melt-quenched amorphous InGaZnO4 (quench rate 270 K/ps), In atom (bonded to 6 O; 3.73 Å from the defect) at interstitial H (charge +1; as a hydroxyl; nearest metals Ga at 2.3 Å, Ga at 2.5 Å, In at 3.2 Å, Ga at 3.4 Å and In at 3.5 Å)
functional: LAK on r²SCAN geometries
remark: such values missed their lab check, which had only other elements; a learned potential made the glass; includes a lasting rearrangement of the glass
quadrupole coupling constant C_Q of ¹¹⁵In: -172 MHz